Simulation summary

We ran HSE06@PBE on the (11-20) surface of rhombohedral NaBiSSe (R3m) (8.2 Å film) and found that its IP is 5.21 eV.
When rhombohedral Zn2SnGeO6 (R3) is calculated with DFT-PBE, the cell volume per atom is 11.1 Å³/atom.